{"compound": "tetragonal VZn2Ga", "space_group": "P4/mmm, tetragonal", "method": "HSE06 hybrid DFT", "average DOS within approximately ±0.4 eV of the Fermi level [states/eV per atom]": 0.233, "Hill-averaged shear modulus GH [GPa]": 81.50, "Young's modulus (Voigt–Reuss–Hill average) [GPa]": 201.7, "elastic constant C11 [GPa]": 232.6, "elastic constant C12 [GPa]": 84.62, "elastic constant C13 [GPa]": 72.51}
{"compound": "rhombohedral ScBiRu2O6", "space_group": "R3, rhombohedral", "system": "Mg atom occupying a Sc lattice site, 1-in-4 replacement", "method": "HSE06 hybrid DFT", "remark": "doubtful: the average over energy may be far from the value at the Fermi level itself, and can even change the other way", "average DOS within approximately ±0.4 eV of the Fermi level [states/eV per atom]": 0.399}
{"compound": "(100) tetragonal AuAgIn surface", "space_group": "P4/nmm, tetragonal", "system": "8.9 Å thick film", "method": "DFT (PBEsol)", "remark": "doubtful", "average DOS within approximately ±0.2 eV of the Fermi level [states/eV per atom]": 0.314}
{"compound": "(0001) rhombohedral Au2CuZn4 surface", "space_group": "R-3m, rhombohedral", "system": "20.4 Å thick film", "method": "HSEsol", "calculated electronic band gap [eV]": 0.00}
{"compound": "InSiTe3", "space_group": "P-31m", "system": "Rh substituting for In, 1 in 6", "method": "optB88-vdW", "remark": "doubtful: it includes the strain energy of another functional's geometry", "substitution energy E_sub [eV]": 0.17}
{"compound": "(101) tetragonal Ti4RhPd surface", "space_group": "P4/mmm, tetragonal", "system": "11.6 Å thick film", "method": "BEEF-vdW", "remark": "doubtful: it includes the strain energy of another functional's geometry", "surface energy σ [J/m^2]": 2.13}
{"compound": "monoclinic LiCa2ReO6", "space_group": "C2/m, monoclinic", "system": "neutral Li vacancy, supercell of 40 atoms", "method": "DFT (PBEsol)", "remark": "doubtful: the moment doesn't fit the electron count, so bands are partly filled on this k-mesh", "cell spin magnetic moment [μB]": 0.880, "largest atomic spin magnetic moment [μB]": 0.061}
{"compound": "Au6AgSn8", "space_group": "R-3", "system": "In substituting for Sn (6-fold site), 1 in 16", "method": "r2SCAN meta-GGA", "lattice constant a [angstrom]": 8.073, "lattice constant c [angstrom]": 19.07, "average of the 6 shortest interatomic distances from the doping site [angstrom]": 2.985, "volume change per atom [%]": -0.474}
{"compound": "(001) orthorhombic Ca2CdO3 surface", "space_group": "Immm, orthorhombic", "system": "10.0 Å thick film", "method": "DFT (PBEsol)", "conduction band minimum below the vacuum level [eV]": 1.96}
{"compound": "(11-20) rhombohedral ZnInAsSe surface", "space_group": "R3m, rhombohedral", "system": "4.2 Å thick film", "method": "HISS", "remark": "doubtful: it includes the strain energy of another functional's geometry", "surface energy σ [J/m^2]": 0.39}
{"compound": "monoclinic ordered InP0.6As0.2Sb0.2", "space_group": "Cm, monoclinic", "system": "neutral P vacancy (site 2 of 3), supercell of 30 atoms", "method": "HSE06 hybrid DFT", "calculated maximum gap around the Fermi energy [eV]": 0.311, "calculated HOMO-LUMO gap [eV]": 0.000}
{"compound": "Ca3ZnIn4N4", "space_group": "I4mm", "method": "AM05", "remark": "doubtful", "average DOS within approximately ±0.4 eV of the Fermi level [states/eV per atom]": 0.120}
{"compound": "(110) tetragonal Y5Ir4Ni surface", "space_group": "P4/mmm, tetragonal", "system": "4.7 Å thick film", "method": "r2SCAN meta-GGA", "remark": "doubtful", "average DOS within approximately ±0.2 eV of the Fermi level [states/eV per atom]": 0.534}
{"compound": "WIr2In", "space_group": "P4/mmm", "method": "r2SCAN+SOC", "average DOS within approximately ±0.4 eV of the Fermi level [states/eV per atom]": 0.477}
{"compound": "tetragonal ordered Ta0.5Nb0.5Ru2Co", "space_group": "P4/mmm, tetragonal", "system": "neutral Nb antisite on the Ta site, pure-element reservoirs, 32-atom supercell", "method": "DFT (PBEsol)", "formation energy [eV]": 0.22}
{"compound": "orthorhombic ScIn3Cr2O12", "space_group": "Amm2, orthorhombic", "method": "r2SCAN meta-GGA", "strong optical absorption onset E_onset at 10 μm⁻¹ [eV]": 2.739, "reflectance at 589 nm [%]": 20.80, "index of refraction at 589 nm": 2.677, "extinction coefficient at 589 nm": 0.000, "index of refraction at 193 nm": 1.874, "extinction coefficient at 193 nm": 0.935}
{"compound": "KLi2As", "space_group": "R-3m", "system": "(11-20) surface, 11.0 Å film", "method": "MS2", "remark": "doubtful: it includes the strain energy of another functional's geometry", "surface energy σ [J/m^2]": 0.69}
{"compound": "trigonal Co2AuCu3Sn6", "space_group": "P312, trigonal", "method": "PET-OMat-S (machine-learned potential)", "Hill-averaged shear modulus GH [GPa]": 30.50, "Young's modulus (Voigt–Reuss–Hill average) [GPa]": 82.01, "elastic constant C11 [GPa]": 120.6, "elastic constant C12 [GPa]": 79.95, "elastic constant C13 [GPa]": 59.95, "elastic constant C33 [GPa]": 150.7}
{"compound": "(100) tetragonal TaNb2Si2 surface", "space_group": "P4/mbm, tetragonal", "system": "6.7 Å thick film", "method": "optB88-vdW", "remark": "doubtful: it includes the strain energy of another functional's geometry", "surface energy σ [J/m^2]": 2.62}
{"compound": "(11-20) rhombohedral CuAlSe2 surface", "space_group": "R3m, rhombohedral", "system": "11.9 Å thick film", "method": "r2SCAN meta-GGA", "conduction band minimum below the vacuum level [eV]": 4.14}
{"compound": "SrCa4S5", "space_group": "C2/m", "method": "HISS", "calculated electronic band gap [eV]": 3.91}
{"compound": "orthorhombic Cu3AsTe4", "space_group": "Pmn21, orthorhombic", "method": "r2SCAN meta-GGA", "calculated electronic band gap [eV]": 0.00}
{"compound": "orthorhombic K2PdTe2", "space_group": "Immm, orthorhombic", "method": "DFT (PBEsol)", "E_form [eV/atom]": -0.78}
{"compound": "(11-20) rhombohedral KCaBr3 surface", "space_group": "R-3, rhombohedral", "system": "7.6 Å thick film", "method": "WC", "conduction band minimum below the vacuum level [eV]": 2.39}
{"compound": "trigonal BaInCrF6", "space_group": "P3m1, trigonal", "system": "neutral Cr vacancy, supercell of 54 atoms", "method": "DFT (PBEsol)", "remark": "doubtful: the moment doesn't fit the electron count, so bands are partly filled on this k-mesh", "cell spin magnetic moment [μB]": 12.23, "largest atomic spin magnetic moment [μB]": 2.454}
{"compound": "tetragonal Ni9CuSi2", "space_group": "P4/mmm, tetragonal", "system": "neutral Cu vacancy, supercell of 48 atoms", "method": "DFT (PBEsol)", "average DOS within approximately ±0.4 eV of the Fermi level [states/eV per atom]": 1.064, "spin polarisation near the Fermi level [%]": -24.76, "cell spin magnetic moment [μB]": 9.291, "largest atomic spin magnetic moment [μB]": 0.510}
{"compound": "HfZrS3Te", "space_group": "P-3m1", "system": "Cl substituting for S (site 3 of 3), 1 in 18", "method": "HSE06+D3(BJ)", "average DOS within approximately ±0.4 eV of the Fermi level [states/eV per atom]": 0.227}
{"compound": "trigonal Rb4K2AsBi", "space_group": "P3m1, trigonal", "method": "HSE06 hybrid DFT", "K6AsBi–Rb6AsBi mixing energy (P-6m2 endmembers as reference) [meV/atom]": 10.8}
{"compound": "Fe3Ge", "space_group": "Fm-3m", "system": "(110) surface, 8.0 Å film", "method": "r2SCAN meta-GGA", "average DOS within approximately ±0.2 eV of the Fermi level [states/eV per atom]": 0.730, "spin polarisation near the Fermi level [%]": -43.74, "largest atomic spin magnetic moment [μB]": 2.905}
{"compound": "Sn2WMo2S10", "space_group": "Cm", "method": "GAM", "calculated direct band gap [eV]": 0.476}
{"compound": "hexagonal Ti4InBiN2", "space_group": "P-6m2, hexagonal", "system": "O atom occupying a N lattice site, 1-in-8 replacement", "method": "HSE06 hybrid DFT", "substitution energy E_sub [eV]": -0.88}
{"compound": "tetragonal LaMn12", "space_group": "I4/mmm, tetragonal", "system": "neutral Mn vacancy (12-fold site), supercell of 26 atoms", "method": "DFT (PBEsol)", "remark": "doubtful", "average outward displacement of the defect's nearest neighbors [angstrom]": -0.017, "largest displacement magnitude among host-lattice atoms [angstrom]": 0.187}